Simulation summary

Ti2InS (R3m) was studied in HSEsol, where its near-Fermi-level density of states (DOS, window half-width ≈ 0.2 eV) equals 0.509 states/eV per atom and its average Fermi velocity equals 3.744 10⁵ m/s.
Within DFT-r2SCAN, GeLiRuTa (F4̄3m) is found to have a directional harmonic mean hole mass ⟨1/mh*⟩⁻¹ of 0.580 m_e.
Within M06-SX, PbTa₂ (I4/mmm) (under biaxial strain of -2.4% in the (110) plane) is found to have a calculated E_gap of 0.00 eV.
Within DFT-HSE06, Ba2GaTaO6 (Fm-3m) is found to have a calculated minimum direct band gap of 5.489 eV.
Bi₂PdSn (Cmmm) (keeping the PdSnSb₂ lattice) was studied in DFT-r2SCAN (remark: doubtful), where its average Fermi velocity equals 8.918 10⁵ m/s.
La₃LuO₆ (P3m1) (+1.2% uniaxial strain parallel to [0001]) was studied in DFT-PBEsol, where its lowest Γ-point phonon frequency excluding acoustic modes (imaginary reported as negative) equals 56.73 1/cm, its mean electronic dielectric constant ε∞ equals 4.830, its zero-frequency electronic refractive index (directional average) equals 2.198 and its refractive index difference ne − no equals -0.030.
ZrCo2P2 (I4/mmm) was studied in SOGGA, where its calculated E_gap equals 0.00 eV.
Within DFT-r2SCAN, TiNi2 (Fd-3m) (+1.6% uniaxial strain along [001]) is found to have a lowest Γ-point phonon frequency excluding acoustic modes (imaginary reported as negative) of -32.28 1/cm.
Ba3TiZr2O9 (P-3m1) was studied in MACE-MPA-0 (machine-learned potential), where its volume per atom equals 14.6 Å³/atom.
Within DFT-r2SCAN, Ag₂Au₂BaCa (P3̄m1) (pressure: 8 GPa) is found to have a lowest Γ-point phonon frequency excluding acoustic modes (imaginary reported as negative) of 55.45 1/cm.
Co₂FeGa₂In₂ (Fmmm) was studied in HISS, where its magnetization M equals 0.91 μB per atom.
La₃Mg₂Zn (Cmmm) was studied in PET-OMat-S (machine-learned potential), where its VRH shear modulus G equals 16.34 GPa, its Hill-averaged Young's modulus equals 42.57 GPa, its Hill-averaged Poisson ratio equals 0.302, its speed of sound (longitudinal, polycrystalline) equals 3.407 km s⁻¹, its transverse wave speed cT in a polycrystalline solid equals 1.813 km s⁻¹ and its elastic Debye temperature θD equals 195.1 K.